Relaxed structures from a DFT study of these cases:
- an O vacancy with added H and F near the interface of amorphous HfO2 on amorphous SiO2
- an O vacancy near the interface of amorphous HfO2 on amorphous SiO2

They can include metastable forms and reference structures, such as a clean host or a free molecule. Learned potentials proposed many of the starting structures, and made any amorphous part.

A periodic cell (FHHf40O149Si35, charge -1, net moment 1 μB), relaxed in r2SCAN:
226
Lattice="11 0 0 0 11 0 0 0 24.3671" pbc="T T T"
O 7.046 3.671 0.076
Si 8.007 2.354 0.193
Hf 8.075 7.337 0.213
Hf 3.346 10.768 0.197
O 1.249 3.258 0.55
O 0.83 8.745 0.593
O 7.03 1.239 0.916
Hf 4.358 7.621 0.895
O 9.33 2.78 1.071
O 1.678 0.279 1.242
Hf 10.618 4.593 1.17
O 6.278 8 1.255
Hf 10.853 10.419 1.433
O 8.748 5.767 1.468
O 9.054 8.683 1.472
Hf 7.299 10.065 1.513
O 4.022 0.899 1.833
O 3.483 9.296 1.845
O 9.022 0.143 1.991
Hf 2.27 2.11 2.057
O 0.662 5.871 2.288
O 3.459 6.719 2.446
O 4.174 3.374 2.487
Hf 5.679 1.956 2.677
O 0.177 1.349 2.882
O 5.859 10.796 2.92
O 7.405 2.996 2.962
O 0.233 9.139 3.036
Hf 9.264 1.881 3.123
O 9.845 4.108 3.226
Hf 7.92 4.963 3.216
Hf 1.638 7.622 3.232
O 1.513 3.449 3.375
O 7.579 9.161 3.355
Hf 9.372 8.286 3.53
Hf 3.753 10.46 3.478
Hf 4.051 5.099 3.637
O 6.003 5.496 3.566
O 2.573 1.014 3.886
Hf 0.409 4.99 4.34
O 8.345 6.654 4.304
O 8.214 0.593 4.38
O 2.804 8.764 4.428
O 10.963 7.09 4.456
O 5.411 1.698 4.613
O 2.236 5.974 4.567
Hf 6.683 10.133 4.868
Hf 1.157 1.98 4.977
O 10.039 2.327 5.157
O 4.695 10.212 5.208
O 3.938 3.883 5.267
O 7.66 4.426 5.43
O 6.16 8.197 5.422
O 9.338 9.063 5.404
O 4.532 6.292 5.539
O 0.331 0.167 5.662
Hf 6.604 6.248 5.718
O 1.339 3.877 5.792
O 10.201 5.277 6.022
Hf 9.254 0.307 6.087
Hf 4.155 8.388 6.104
Hf 4.519 2.229 6.332
Hf 9.945 7.261 6.419
Hf 2.842 5.16 6.547
O 2.485 1.649 6.569
Hf 9.098 3.612 6.58
O 7.338 10.644 6.712
O 0.702 8.103 7.009
O 8.035 6.874 7.062
O 8.454 1.808 7.175
Hf 0.906 10.121 7.223
O 2.861 9.796 7.279
O 3.243 7.024 7.444
O 4.944 0.594 7.51
O 6.017 2.91 7.564
O 9.873 10.288 7.753
O 3.53 3.682 7.88
O 5.123 8.79 7.859
O 0.046 3.065 7.952
O 1.392 5.436 7.993
O 5.869 5.805 8.066
Hf 6.814 0.991 8.22
Hf 1.879 2.291 8.437
O 8.864 4.311 8.45
O 10.116 6.675 8.565
O 0.923 0.518 8.683
Hf 1.696 7.378 8.736
Hf 4.04 10.354 8.903
Hf 7.976 6.158 8.998
Hf 5.209 4.062 9.202
Hf 10.858 4.647 9.185
Hf 4.916 7.37 9.259
O 3.365 1.297 9.449
O 0.426 8.938 9.527
O 3.178 8.509 9.597
O 6.093 10.486 9.592
O 8.451 1.085 9.665
Hf 10.115 10.817 9.731
O 6.874 7.645 9.808
O 3.81 5.801 9.908
O 6.007 2.213 10.016
O 1.467 3.528 10.221
O 6.951 4.652 10.173
O 1.072 6.242 10.416
Hf 7.993 2.907 10.576
Hf 10.288 7.654 10.591
O 9.018 9.304 10.606
O 9.943 3.329 10.707
F 9.477 5.659 10.663
O 4.051 3.658 10.969
Hf 7.014 9.372 10.967
O 10.979 0.691 11.221
O 3.858 10.604 11.217
Hf 4.245 1.686 11.316
O 5.088 8.345 11.277
Hf 2.594 5.051 11.368
Hf 0.377 2.487 11.806
Si 4.112 9.312 12.144
O 7.305 10.864 12.216
O 2.443 1.911 12.323
H 8.768 6.508 12.344
O 7.837 2.434 12.443
O 10.954 7.798 12.443
O 5.413 1.575 12.891
O 0.913 4.319 12.886
O 2.837 8.678 12.923
O 3.414 5.846 13.01
O 7.182 8.212 13.05
Si 6.973 1.194 13.053
O 5.084 9.759 13.41
Si 8.271 7.099 13.57
O 0.359 1.884 13.738
Si 1.897 1.452 13.816
Si 10.934 7.619 14.029
O 2.083 10.888 13.993
O 9.532 4.208 14.24
Si 6.029 8.699 14.16
Si 0.155 4.571 14.332
Si 2.272 9.345 14.303
Si 4.244 6.014 14.373
O 5.232 7.325 14.405
O 7.589 5.946 14.467
O 9.378 7.857 14.467
O 7.383 0.945 14.604
O 5.039 4.612 14.639
O 0.35 6.16 14.555
O 0.884 8.69 14.755
O 2.799 2.23 14.882
Si 8.358 4.738 15.246
O 6.9 9.419 15.328
O 3.292 9.231 15.56
O 0.64 3.896 15.731
O 7.175 3.774 15.829
O 3.393 6.249 15.757
Si 7.572 10.871 15.769
Si 5.554 3.905 16.011
O 4.886 2.458 16.341
O 9.12 10.886 16.286
Si 3.329 2.015 16.386
O 9.19 5.312 16.503
O 0.202 1.468 16.811
O 3.004 0.509 16.852
Si 0.798 2.983 17.05
Si 3.287 9.938 17.013
O 6.766 0.325 17.09
Si 4.141 6.207 17.201
O 5.019 4.832 17.254
O 2.396 2.93 17.351
O 5.251 7.369 17.421
Si 9.929 0.681 17.455
O 4.705 9.871 17.703
Si 8.912 5.721 18.03
O 2.313 9.101 17.994
O 7.592 6.592 18.099
O 9.066 1.843 18.228
Si 6.1 10.399 18.211
O 0.06 3.523 18.402
O 3.044 6.501 18.357
Si 6.405 7.534 18.545
O 6.955 9.058 18.534
O 10.16 6.574 18.567
O 10.352 10.635 18.626
O 8.64 4.383 18.891
Si 9.624 3.123 19.068
Si 2.573 7.902 19.065
O 5.908 0.262 19.544
O 1.198 7.629 19.804
Si 10.655 7.253 19.938
O 5.899 7.1 20.025
Si 9.866 10.233 20.127
O 3.657 8.388 20.185
O 9.848 8.624 20.254
O 8.376 10.778 20.411
Si 6.98 0.521 20.708
O 9.664 2.835 20.675
O 7.178 2.108 20.82
O 10.465 6.179 21.138
Si 4.739 7.552 21.071
O 10.859 10.912 21.21
Si 8.355 2.849 21.645
O 3.948 6.276 21.673
O 7.833 4.327 22.023
O 6.341 10.967 22.07
O 5.451 8.481 22.213
O 0.987 1.872 22.595
Si 0.414 0.336 22.665
O 5.224 4.239 22.662
Si 10.675 6.569 22.704
O 1.041 7.499 22.657
O 2.612 4.115 22.752
Si 3.892 5.15 22.859
O 1.718 10.281 22.944
O 8.55 2.03 23.044
Si 6.173 9.697 23.025
Si 6.709 4.635 23.166
O 9.443 7.446 23.198
Si 1.997 2.798 23.488
O 6.796 6.163 23.589
Si 1.598 8.687 23.567
O 10.799 5.305 23.709
O 3.202 8.625 23.825
O 7.542 9.316 23.8
O 10.454 0.041 23.898
O 3.145 1.784 24.024
O 3.939 5.941 24.257
O 5.288 10.2 24.301

A periodic cell (FHHf40O149Si35, charge +2), relaxed in HSE06:
226
Lattice="11 0 0 0 11 0 0 0 24.3671" pbc="T T T"
O 7.051 3.671 0.098
Hf 8.053 7.357 0.096
Si 8.014 2.358 0.18
Hf 3.29 10.737 0.239
O 0.797 8.658 0.455
O 1.2 3.264 0.556
O 7.059 1.233 0.931
Hf 4.357 7.59 0.895
O 9.337 2.801 1.055
Hf 10.627 4.645 1.108
O 6.273 8.023 1.226
Hf 10.812 10.266 1.224
O 1.585 0.239 1.294
O 8.752 5.783 1.369
O 9.055 8.694 1.39
Hf 7.301 10.079 1.478
O 3.97 0.862 1.87
O 3.409 9.245 1.885
O 9.112 0.142 1.96
Hf 2.237 2.109 2.059
O 0.648 5.908 2.294
O 4.213 3.342 2.47
O 3.457 6.689 2.469
Hf 5.684 1.927 2.635
O 7.415 2.973 2.932
O 0.248 9.101 2.934
O 5.844 10.787 2.894
O 0.267 1.615 2.994
Hf 7.899 4.932 3.045
Hf 9.305 1.892 3.067
O 9.837 4.151 3.197
Hf 1.691 7.639 3.216
O 7.62 9.214 3.321
O 1.716 3.594 3.406
Hf 9.39 8.309 3.416
O 5.961 5.481 3.496
Hf 3.711 10.457 3.495
Hf 3.96 5.018 3.618
O 2.597 1.05 3.942
O 8.321 6.666 4.139
Hf 0.407 5.027 4.3
O 8.249 0.614 4.357
O 10.948 7.129 4.451
O 2.764 8.778 4.489
O 5.443 1.68 4.6
O 2.224 6.009 4.608
Hf 6.685 10.194 4.814
Hf 1.147 2.036 4.966
O 10.012 2.359 5.177
O 4.69 10.213 5.2
O 3.922 3.912 5.34
O 7.603 4.445 5.325
O 9.357 9.062 5.344
Hf 6.601 6.319 5.407
O 6.18 8.266 5.388
O 4.562 6.32 5.57
O 0.326 0.211 5.664
O 1.282 3.912 5.826
O 10.168 5.308 5.986
Hf 9.252 0.391 6.078
Hf 4.173 8.392 6.124
Hf 4.492 2.189 6.261
Hf 9.885 7.315 6.255
Hf 9.011 3.67 6.456
O 2.477 1.676 6.607
Hf 2.775 5.181 6.577
O 7.36 10.668 6.681
O 8.002 6.738 6.982
O 8.411 1.866 7.161
O 0.478 8.043 7.237
Hf 0.902 10.075 7.153
O 2.854 9.764 7.263
O 3.158 7.043 7.449
O 4.936 0.584 7.496
O 5.954 2.877 7.559
O 9.896 10.343 7.761
O 5.109 8.732 7.917
O 3.432 3.737 7.976
O 0.054 2.995 8.105
O 1.239 5.519 8.05
Hf 6.818 0.963 8.188
O 5.659 5.756 8.344
O 8.847 4.326 8.364
Hf 1.87 2.248 8.467
O 1.03 0.376 8.683
Hf 7.703 6.006 8.879
Hf 1.77 7.352 8.897
Hf 4.018 10.405 8.889
Hf 5.171 3.902 9.179
Hf 10.784 4.64 9.212
O 9.628 6.496 9.416
Hf 4.875 7.423 9.387
O 3.402 1.354 9.523
O 8.461 1.043 9.647
O 3.192 8.649 9.644
O 6.092 10.456 9.56
O 0.462 8.88 9.715
Hf 10.172 10.794 9.712
O 6.929 7.571 9.882
O 3.409 6.122 10.045
O 6.003 2.167 10.06
O 6.963 4.534 10.156
O 1.397 3.583 10.326
O 0.9 6.209 10.535
Hf 7.999 2.824 10.595
O 9.067 9.285 10.678
O 9.822 3.713 10.882
Hf 10.401 7.711 10.857
Hf 7.044 9.404 10.935
O 4.028 3.771 10.972
O 10.899 0.96 11.084
O 5.126 8.412 11.348
O 3.894 10.683 11.343
Hf 4.194 1.747 11.417
Hf 2.466 5.016 11.393
Hf 0.247 2.65 11.907
F 8.869 6.578 12.14
Si 4.191 9.399 12.242
O 7.253 10.845 12.23
O 2.386 2.014 12.385
O 7.915 2.364 12.459
O 0.224 7.789 12.628
O 5.448 1.648 12.915
O 1.019 4.408 13.008
H 3.16 7.092 13.035
O 2.926 8.666 13.014
Si 6.984 1.184 13.087
O 7.222 8.197 13.059
O 3.436 6.138 13.166
O 5.152 9.785 13.515
Si 8.286 7.094 13.57
Si 1.822 1.436 13.833
O 0.31 1.958 13.785
O 1.864 10.842 13.767
Si 0.02 7.591 14.198
Si 6.146 8.754 14.228
O 9.631 4.188 14.274
O 7.651 5.834 14.281
Si 2.229 9.414 14.341
O 9.42 7.797 14.433
Si 0.231 4.572 14.47
O 7.401 0.944 14.624
O 5.019 4.644 14.648
Si 4.359 6.109 14.569
O 5.365 7.381 14.557
O 0.413 6.151 14.749
O 0.933 8.681 14.928
O 2.78 1.984 14.974
Si 8.395 4.704 15.212
O 7.101 9.43 15.328
O 3.293 9.47 15.524
O 7.19 3.763 15.754
O 0.71 3.873 15.83
Si 7.738 10.895 15.781
O 3.476 6.321 15.899
Si 5.581 3.877 16.001
O 9.312 10.967 16.171
O 4.933 2.424 16.269
Si 3.393 1.962 16.467
O 9.135 5.387 16.455
O 0.377 1.448 16.883
O 3.125 0.532 17.139
Si 3.422 9.96 17.057
O 7.029 0.278 17.166
Si 0.921 2.97 17.154
O 5.074 4.777 17.261
Si 10.054 0.68 17.44
O 2.527 2.982 17.374
Si 4.199 6.148 17.36
O 4.945 9.829 17.438
O 5.287 7.302 17.619
Si 8.962 5.715 18.024
O 2.532 9.021 17.997
O 9.2 1.841 18.208
O 7.636 6.543 18.217
Si 6.231 10.347 18.194
O 0.191 3.493 18.502
O 3.076 6.393 18.485
O 10.227 6.576 18.496
O 7.019 9.006 18.633
O 10.36 10.566 18.569
Si 6.474 7.489 18.698
O 8.749 4.349 18.837
Si 9.721 3.102 19.092
Si 2.647 7.849 19.114
O 5.921 0.22 19.496
O 1.215 7.689 19.758
Si 10.686 7.26 19.88
Si 9.879 10.208 20.08
O 5.986 7.07 20.18
O 3.713 8.336 20.24
O 9.848 8.603 20.22
O 8.406 10.783 20.398
Si 6.984 0.494 20.671
O 9.669 2.818 20.694
O 7.176 2.079 20.795
O 10.488 6.171 21.066
O 10.927 10.895 21.111
Si 4.77 7.51 21.156
Si 8.34 2.821 21.629
O 3.96 6.241 21.73
O 7.813 4.292 22.018
O 6.316 10.936 22.018
O 5.426 8.453 22.314
O 1.072 7.493 22.538
Si 0.454 0.318 22.566
O 1.016 1.853 22.571
Si 10.698 6.576 22.622
O 5.213 4.184 22.701
O 2.612 4.088 22.791
Si 3.894 5.108 22.898
O 1.754 10.269 22.911
O 8.525 2.015 23.041
Si 6.13 9.725 23.029
O 9.457 7.44 23.128
Si 6.699 4.601 23.161
Si 1.969 2.786 23.508
Si 1.629 8.655 23.467
O 6.783 6.136 23.565
O 10.841 5.342 23.664
O 3.203 8.605 23.845
O 7.515 9.354 23.792
O 10.451 10.995 23.758
O 3.071 1.778 24.144
O 3.95 5.901 24.298
O 5.252 10.261 24.296

A periodic cell (FHHf40O149Si35, charge +1, net moment 1 μB), relaxed in HSE06:
226
Lattice="11 0 0 0 11 0 0 0 24.3671" pbc="T T T"
O 7.031 3.706 0.083
Hf 8.028 7.372 0.113
Si 7.976 2.385 0.18
Hf 3.297 10.777 0.219
O 0.776 8.723 0.486
O 1.172 3.274 0.556
O 7.016 1.278 0.945
Hf 4.329 7.62 0.882
O 9.303 2.824 1.047
Hf 10.598 4.655 1.124
O 6.243 8.036 1.195
O 1.606 0.269 1.268
Hf 10.803 10.356 1.278
O 9.033 8.739 1.366
O 8.727 5.862 1.471
Hf 7.269 10.114 1.458
O 9.048 0.169 1.941
O 3.973 0.912 1.861
O 3.425 9.293 1.862
Hf 2.214 2.116 2.059
O 0.669 5.896 2.27
O 4.203 3.406 2.518
O 3.462 6.727 2.473
Hf 5.664 1.98 2.686
O 0.209 1.515 2.942
O 0.214 9.139 2.937
O 5.83 10.817 2.91
O 7.393 3.039 2.965
Hf 9.268 1.911 3.066
O 9.837 4.158 3.199
Hf 7.915 4.991 3.184
Hf 1.654 7.662 3.199
O 7.562 9.188 3.276
O 1.598 3.527 3.407
Hf 9.348 8.319 3.375
Hf 3.721 10.482 3.483
O 5.998 5.53 3.621
Hf 4.019 5.103 3.663
O 2.565 1.044 3.92
O 8.214 0.628 4.33
Hf 0.418 5.024 4.295
O 8.36 6.708 4.303
O 10.943 7.145 4.379
O 2.753 8.794 4.453
O 5.391 1.709 4.63
O 2.215 6.017 4.6
Hf 6.678 10.154 4.814
Hf 1.134 2.019 4.971
O 10.019 2.361 5.154
O 4.685 10.201 5.201
O 3.895 3.911 5.334
O 9.305 9.132 5.276
O 7.671 4.472 5.415
O 6.163 8.218 5.395
O 4.513 6.316 5.557
Hf 6.577 6.283 5.642
O 0.31 0.204 5.678
O 1.28 3.905 5.818
Hf 9.227 0.381 6.048
O 10.205 5.348 5.983
Hf 4.136 8.39 6.096
Hf 9.85 7.355 6.169
Hf 4.473 2.213 6.327
Hf 9.115 3.678 6.519
O 2.441 1.646 6.626
Hf 2.773 5.161 6.572
O 7.326 10.721 6.647
O 8.433 1.891 7.134
O 8.085 6.854 7.06
O 0.44 8.112 7.155
Hf 0.869 10.158 7.234
O 2.786 9.662 7.373
O 4.912 0.615 7.537
O 3.232 7.001 7.477
O 5.924 2.946 7.59
O 5.149 8.745 7.825
O 9.834 10.362 7.765
O 3.43 3.701 7.971
O 1.238 5.579 8.004
O 0.088 3.072 8.067
O 5.853 5.776 8.084
Hf 6.811 1.064 8.161
O 8.884 4.358 8.418
Hf 1.899 2.238 8.509
O 0.874 0.498 8.73
Hf 1.718 7.471 8.729
Hf 7.766 6.04 8.917
Hf 4.198 10.254 8.96
Hf 10.86 4.671 9.23
Hf 5.125 4.021 9.269
Hf 4.905 7.383 9.295
O 9.721 6.504 9.478
O 6.321 10.539 9.46
O 3.321 1.194 9.595
O 8.49 1.202 9.635
O 0.467 8.986 9.647
O 3.203 8.488 9.656
Hf 10.089 10.886 9.729
O 3.876 5.754 9.983
O 6.889 7.513 9.997
O 5.971 2.225 10.076
O 6.927 4.615 10.184
O 1.43 3.575 10.297
O 1.131 6.34 10.466
Hf 7.967 2.894 10.636
O 9.04 9.287 10.622
Hf 10.491 7.781 10.845
O 9.856 3.714 10.9
Hf 7.019 9.398 10.88
O 3.971 3.614 11.089
O 10.81 0.916 11.239
O 4.252 10.475 11.263
Hf 4.179 1.648 11.428
Hf 2.615 5.097 11.466
O 4.752 7.958 11.681
Hf 0.325 2.668 11.829
F 8.911 6.566 12.061
H 4.487 7.145 12.191
O 7.265 10.791 12.229
Si 4.109 9.327 12.373
O 2.361 1.708 12.457
O 7.843 2.35 12.467
O 0.235 7.775 12.632
O 5.416 1.531 12.946
O 1.132 4.4 12.89
O 3.621 6.019 13.027
O 7.226 8.121 13.033
O 2.683 9.063 13.037
Si 6.967 1.123 13.087
Si 8.306 7.007 13.503
O 5.158 9.672 13.573
O 0.399 2.365 13.893
Si 1.749 1.453 13.968
O 7.676 5.718 14.171
Si 0.038 7.419 14.187
Si 6.192 8.654 14.248
O 1.28 10.936 14.161
O 9.627 4.057 14.292
Si 0.278 4.303 14.402
O 9.431 7.669 14.403
Si 1.983 9.524 14.441
Si 4.357 6.031 14.48
O 7.429 0.887 14.616
O 0.386 5.943 14.616
O 5.418 7.286 14.59
O 5.046 4.576 14.671
O 0.905 8.487 15.009
O 2.821 1.902 15.052
Si 8.416 4.657 15.188
O 7.173 9.362 15.312
O 3.143 9.666 15.527
O 7.215 3.747 15.801
O 3.465 6.273 15.818
Si 7.79 10.837 15.762
O 0.734 3.892 15.909
Si 5.604 3.862 16.031
O 9.364 10.959 16.155
O 4.968 2.405 16.339
O 9.118 5.42 16.413
Si 3.429 1.963 16.555
O 0.416 1.449 16.918
Si 3.409 10.008 17.072
O 7.09 0.208 17.155
Si 0.951 2.978 17.207
O 3.18 0.576 17.32
O 5.061 4.777 17.268
Si 4.16 6.134 17.291
O 4.962 9.812 17.31
Si 10.079 0.677 17.437
O 2.557 3.006 17.427
O 5.235 7.293 17.608
Si 8.94 5.713 17.984
O 2.539 9.036 17.997
Si 6.218 10.304 18.143
O 9.211 1.836 18.192
O 7.591 6.505 18.198
O 3.022 6.389 18.41
O 10.184 6.588 18.495
O 0.21 3.468 18.564
O 6.966 8.963 18.64
O 10.37 10.566 18.576
Si 6.426 7.445 18.684
O 8.757 4.341 18.794
Si 9.714 3.094 19.09
Si 2.629 7.834 19.078
O 5.888 0.2 19.431
O 1.2 7.68 19.736
Si 10.667 7.262 19.874
Si 9.858 10.214 20.077
O 5.956 7.025 20.174
O 3.7 8.312 20.206
O 9.841 8.611 20.226
O 8.372 10.777 20.352
Si 6.943 0.475 20.617
O 9.616 2.81 20.689
O 7.127 2.059 20.77
O 10.478 6.185 21.074
Si 4.744 7.494 21.14
O 10.87 10.916 21.133
Si 8.28 2.809 21.613
O 3.913 6.243 21.72
O 7.752 4.286 21.982
O 6.276 10.905 21.958
O 5.393 8.44 22.302
Si 0.418 0.345 22.58
O 0.983 1.879 22.565
Si 10.663 6.6 22.632
O 1.032 7.524 22.57
O 5.174 4.204 22.706
O 2.568 4.116 22.789
Si 3.855 5.125 22.899
O 1.721 10.3 22.906
O 8.464 2.02 23.034
Si 6.112 9.717 23
Si 6.667 4.62 23.145
O 9.416 7.46 23.122
Si 1.939 2.807 23.505
O 6.778 6.152 23.545
Si 1.59 8.697 23.488
O 10.784 5.366 23.679
O 10.433 0.043 23.79
O 3.173 8.642 23.837
O 7.494 9.362 23.769
O 3.062 1.808 24.115
O 3.915 5.928 24.291
O 5.25 10.285 24.267

A periodic cell (FHHf40O149Si35, charge +1, net moment 1 μB), relaxed in HSE06:
226
Lattice="11 0 0 0 11 0 0 0 24.3671" pbc="T T T"
O 7.031 3.704 0.079
Hf 8.052 7.37 0.127
Si 7.987 2.39 0.189
Hf 3.321 10.776 0.216
O 1.213 3.279 0.548
O 0.801 8.746 0.509
O 7.026 1.275 0.94
Hf 4.352 7.62 0.883
O 9.308 2.824 1.068
Hf 10.62 4.636 1.126
O 6.264 8.028 1.216
O 1.641 0.277 1.266
Hf 10.828 10.388 1.311
O 9.044 8.737 1.38
O 8.747 5.842 1.467
Hf 7.271 10.096 1.465
O 3.993 0.905 1.863
O 3.433 9.285 1.87
O 9.043 0.158 1.955
Hf 2.241 2.118 2.051
O 0.677 5.887 2.269
O 4.197 3.396 2.516
O 3.472 6.716 2.46
Hf 5.667 1.968 2.684
O 0.196 1.467 2.921
O 5.836 10.805 2.915
O 7.393 3.028 2.965
O 0.228 9.142 2.951
Hf 9.261 1.894 3.075
O 9.842 4.141 3.208
Hf 7.931 4.975 3.169
Hf 1.667 7.655 3.193
O 7.564 9.173 3.29
O 1.57 3.498 3.396
Hf 9.361 8.319 3.381
Hf 3.728 10.472 3.486
O 6.012 5.526 3.602
Hf 4.032 5.102 3.66
O 2.563 1.032 3.913
O 8.195 0.614 4.345
Hf 0.419 5.015 4.289
O 8.364 6.696 4.29
O 10.95 7.134 4.376
O 2.764 8.774 4.463
O 5.375 1.694 4.623
O 2.225 5.997 4.579
Hf 6.679 10.141 4.821
Hf 1.125 1.998 4.957
O 10.004 2.331 5.156
O 4.686 10.187 5.205
O 3.896 3.902 5.321
O 9.312 9.114 5.285
O 7.671 4.454 5.411
O 6.174 8.215 5.432
O 4.532 6.304 5.548
Hf 6.592 6.269 5.605
O 0.289 0.188 5.661
O 1.275 3.891 5.807
O 10.203 5.325 5.973
Hf 9.206 0.377 6.064
Hf 4.153 8.374 6.111
Hf 9.851 7.326 6.163
Hf 4.452 2.203 6.314
Hf 9.115 3.649 6.525
O 2.428 1.646 6.605
Hf 2.755 5.152 6.561
O 7.314 10.685 6.673
O 8.086 6.805 7.04
O 8.39 1.872 7.152
O 0.435 8.063 7.163
Hf 0.832 10.11 7.196
O 3.161 7.014 7.403
O 2.769 9.683 7.364
O 4.891 0.564 7.521
O 5.906 2.891 7.579
O 9.825 10.328 7.749
O 3.417 3.701 7.938
O 5.09 8.728 7.895
O 0.032 3.059 8.034
O 1.236 5.542 8.03
O 5.816 5.778 8.121
Hf 6.772 0.998 8.198
O 8.871 4.327 8.411
Hf 1.842 2.254 8.483
O 0.892 0.461 8.679
Hf 1.729 7.428 8.75
Hf 7.774 6.016 8.899
Hf 4.033 10.338 8.926
Hf 5.115 4.005 9.225
Hf 10.834 4.642 9.252
Hf 4.936 7.369 9.356
O 3.33 1.273 9.497
O 9.702 6.459 9.525
O 8.428 1.098 9.637
O 0.469 8.947 9.629
O 6.116 10.443 9.559
O 3.223 8.482 9.671
Hf 10.092 10.832 9.715
O 3.807 5.797 9.929
O 6.972 7.57 9.861
O 5.968 2.195 10.039
O 6.924 4.583 10.151
O 1.391 3.571 10.291
O 1.114 6.33 10.494
Hf 7.966 2.865 10.602
O 9.083 9.262 10.671
O 9.822 3.689 10.886
Hf 10.504 7.758 10.863
O 3.998 3.645 11.001
Hf 7.053 9.381 10.959
O 10.827 0.922 11.128
O 3.906 10.585 11.238
O 5.161 8.354 11.305
Hf 4.177 1.672 11.382
Hf 2.606 5.082 11.439
Hf 0.28 2.631 11.89
H 6.022 5.663 12.157
F 8.965 6.606 12.188
Si 4.181 9.317 12.19
O 7.325 10.873 12.179
O 2.361 1.888 12.346
O 7.829 2.416 12.461
O 0.254 7.873 12.644
O 5.41 1.551 12.895
O 0.993 4.374 12.971
O 3.464 5.898 13.026
O 2.917 8.714 12.995
Si 6.967 1.171 13.062
O 7.28 8.215 13.056
O 5.192 9.761 13.413
Si 8.357 7.138 13.603
Si 1.827 1.428 13.845
O 0.312 1.942 13.773
O 1.904 10.85 13.979
Si 0.076 7.611 14.211
Si 6.116 8.701 14.18
O 9.618 4.163 14.275
O 7.715 5.894 14.338
Si 0.224 4.55 14.433
Si 4.311 6.04 14.386
O 5.334 7.325 14.41
Si 2.322 9.371 14.37
O 9.479 7.866 14.464
O 7.395 0.909 14.593
O 5.08 4.625 14.621
O 0.387 6.132 14.698
O 2.785 2.131 14.909
O 1.032 8.629 14.98
Si 8.414 4.709 15.231
O 7.011 9.395 15.33
O 3.423 9.371 15.544
O 7.207 3.776 15.782
O 0.696 3.871 15.811
O 3.467 6.29 15.76
Si 7.64 10.867 15.776
Si 5.588 3.904 15.989
O 4.922 2.455 16.28
O 9.192 10.93 16.255
Si 3.376 2.002 16.405
O 9.179 5.354 16.483
O 0.29 1.451 16.861
O 3.081 0.528 16.958
O 6.828 0.295 17.09
Si 0.88 2.96 17.128
Si 3.365 9.958 17.05
O 5.059 4.818 17.232
Si 4.196 6.2 17.214
O 2.481 2.942 17.374
Si 9.99 0.68 17.462
O 5.309 7.348 17.451
O 4.775 9.837 17.736
Si 8.943 5.716 18.032
O 2.371 9.071 17.953
O 9.141 1.84 18.244
O 7.617 6.558 18.167
Si 6.169 10.377 18.222
O 3.087 6.481 18.354
O 0.147 3.492 18.476
O 10.192 6.583 18.532
Si 6.447 7.527 18.586
O 7.021 9.041 18.552
O 10.354 10.595 18.605
O 8.715 4.364 18.869
Si 2.604 7.885 19.042
Si 9.69 3.112 19.097
O 5.968 0.264 19.53
O 1.221 7.627 19.76
Si 10.683 7.256 19.904
O 5.923 7.123 20.064
Si 9.891 10.222 20.115
O 3.663 8.381 20.177
O 9.879 8.618 20.253
O 8.418 10.78 20.452
Si 7.016 0.527 20.708
O 9.686 2.844 20.705
O 7.204 2.112 20.812
O 10.488 6.18 21.102
Si 4.737 7.561 21.074
O 10.926 10.918 21.151
Si 8.362 2.858 21.646
O 3.952 6.288 21.683
O 7.831 4.331 22.021
O 6.329 10.99 22.054
O 5.413 8.505 22.229
Si 0.456 0.358 22.6
O 1.027 1.89 22.567
O 1.052 7.525 22.596
O 5.216 4.239 22.656
Si 10.686 6.597 22.654
O 2.615 4.13 22.772
Si 3.895 5.159 22.856
O 1.754 10.307 22.926
Si 6.136 9.73 23.006
O 8.531 2.05 23.057
Si 6.698 4.639 23.146
O 9.445 7.461 23.147
Si 1.99 2.821 23.496
Si 1.609 8.703 23.509
O 6.787 6.17 23.559
O 10.809 5.356 23.69
O 10.471 0.064 23.813
O 3.196 8.642 23.841
O 7.51 9.344 23.773
O 3.105 1.815 24.11
O 3.949 5.947 24.258
O 5.273 10.249 24.296
